{"formula": "hydroxylated monoclinic HfO2 (-111) facet with 2.3 terminal OH and 2.3 μ-OH groups per nm²", "case": "Hf atom (in HfI3; bonded to 3 I, and to 3 O of the surface) of the adsorbed product of the step O-H* + HfI4 → O-HfI3* + HI, at a coverage of 0.76/nm²", "xc": "PBEsol ΔSCF on r2SCAN+rVV10 geometries", "remark": "not checked against measurements; the product may have lower forms; less sure for a transition metal in a compound", "core-level Hf 4f7/2 binding-energy shift (relative to Hf bonded to 4 I in gaseous HfI4) [eV]": -1.68}